First-principles data

dititanium nitride [P-3m1, trigonal] by HSE03 → calculated electronic band gap 0.00 eV
HfTaMo2C4 [Cmmm, orthorhombic] by LDA (remark: doubtful: it includes the strain energy of another functional's geometry) → ΔH_f -0.43 eV/atom